Computed values

3C-SiC, substitutional Br impurity at the C site (Br(C))
functional: DFT-r2SCAN
distance from the Br atom to its nearest neighbour, Si (charge +3): 2.31 Å
displacement of the Br atom from the lattice site (charge +3): 0.00 Å